Calculated properties

| formula | symmetry | system | method | remark | result |
|---|---|---|---|---|---|
| Ba4PoI4 | C2/m | Te(I) (5-fold site), 1/12 substitution | r²SCAN | - | lattice parameter along the a axis 16.38 Å; unit-cell edge length b 4.994 Å; unit-cell parameter c 12.19 Å; mean dopant–neighbour distance over the 5 closest atoms 3.424 Å; volume change per atom 1.257 % |
| lanthanum(II) bromide | R3m | - | BEEF-vdW | - | D(E) averaged from about 0.2 eV below to about 0.2 eV above E_F 1.600 states/eV per atom; mean carrier speed at the Fermi energy 0.873 10⁵ m/s |
| Hf2ZrIrAu2Al3 | Amm2 | Ti substituting for Zr, 1 in 4 | PET-OMat-S (machine-learned potential) | - | ΔE_sub 0.57 eV |
| ordered Mg0.25Cd0.5Hg0.25Te | Amm2 | - | r²SCAN | - | lattice parameter along the a axis 4.632 Å; unit-cell edge length b 9.234 Å; unit-cell parameter c 13.07 Å |
| VSe2H | R3m | sheet, 5 layers | HSE06+D3(BJ) | - | computed minimum direct band gap 2.400 eV |
| PtNi3 intermetallic | R-3m | (11-20) surface, d_slab = 5.2 Å | GGA-PBEsol | - | average distance from each atom to its closest neighbor 2.389 Å; film thickness measured between the outermost atomic centers 4.059 Å; shortest interatomic distance 2.339 Å |
| Ti7Cu3Al4 intermetallic | P4mm | Nb(Ti) (site 3 of 7), Nb doping level: 14.3% | HSE | - | D(E) averaged from about 0.4 eV below to about 0.4 eV above E_F 0.628 states/eV per atom |
| thallium manganese tin bromide (Tl2MnSnBr6) | R-3 | - | GGA-PBEsol | - | lattice parameter along the a axis 7.756 Å; unit-cell parameter c 18.33 Å; volumetric mass density 5.538 g cm⁻³; average distance from each atom to its closest neighbor 2.795 Å; Tl–neighbour distance averaged over the 6 closest atoms 3.323 Å |
| Bi2Se2Te | - | S(Se) (6-fold site) in a sheet, 1/14 substitution | N12-SX | doubtful | CBM depth below vacuum 4.12 eV |
| Ta3Ru4Al intermetallic | P4/mmm | (110) surface, d_slab = 8.6 Å | r²SCAN | - | work function 4.65 eV |
| Cs2RbFeF6 | Fm-3m | neutral F vacancy, 30-atom cell, from the pure elements | r²SCAN | - | ΔE_f 4.93 eV |
| ordered Cd0.5Zn0.5PbAs2 | I-4 | - | r²SCAN | - | volumetric mass density 6.537 g cm⁻³; average distance from each atom to its closest neighbor 2.560 Å; lattice parameter along the a axis 6.077 Å; unit-cell parameter c 12.27 Å; Pb–neighbour distance averaged over the 4 closest atoms 2.725 Å |